Simulation summary

According to r2SCAN+rVV10, the (100) surface of Y6Bi2SbTe3 (C2/m) (ending in Y2BiTe over Y2SbTe) has a change in distance of the outermost Y atoms from the slab midplane on relaxation of -0.20 Å, a change in distance of the outermost Bi atoms from the slab midplane on relaxation of 0.29 Å and a change in distance of the outermost Te atoms from the slab midplane on relaxation of 0.14 Å.
At the r2SCAN with HSE06 band edges level, O vacancy in Ruddlesden-Popper Ba2SnO4 (I4/mmm) (site 4e at 0 0 0.16, in the growth that favours it most) (remark: further charges may be stable) shows a defect formation energy with EF halfway between the VBM and CBM of 0.34 eV.